Simulation summary

a-InGaZnO4 at a low density of 5.24 g/cm³, O atom (bonded to 1 In, 1 Ga and 1 Zn at 1.81 to 2.08 Å), melt-quench model no. 4, without defects
functional: r2SCAN
remark: such values missed their lab check; a learned potential made the glass
¹⁷O C_Q: 6.24 MHz
ηQ: 0.40

a-InGaZnO (In:Ga:Zn = 5:1:3), O atom (bonded to 2 In and 1 Zn; 3.10 Å from the defect) at interstitial H (charge -1; as H on metal; nearest metals In at 1.9 Å, In at 2.1 Å, Ga at 2.2 Å, Zn at 3.0 Å and Zn at 3.1 Å)
functional: r2SCAN
remark: such values missed their lab check; a learned potential made the glass; usually not the lowest form at this charge
¹⁷O C_Q: 4.51 MHz
ηQ: 0.69

a-InGaZnO (In:Ga:Zn = 2:1:1), O atom (bonded to 1 In, 1 Ga and 2 Zn; 2.94 Å from the defect) at an O vacancy holding one H (charge +1; as H on metal; the missing O was bonded to 3 In and 1 Zn; nearest metals Zn at 1.9 Å, In at 2.1 Å, In at 2.5 Å, In at 2.6 Å and Zn at 3.5 Å)
functional: r2SCAN
remark: such values missed their lab check; a learned potential made the glass
¹⁷O C_Q: 2.73 MHz
ηQ: 0.65